Simulation summary

Calculations on Mg$_7$Zn$_8$AlOF$_{31}$ (Cm, No. 8) with derived from HSE06, and from the study of self-trapping (r²SCAN+rVV10, with the carrier's self-interaction removed) yield a computed band gap less the depth of the self-trapped hole's level of 2.19 eV.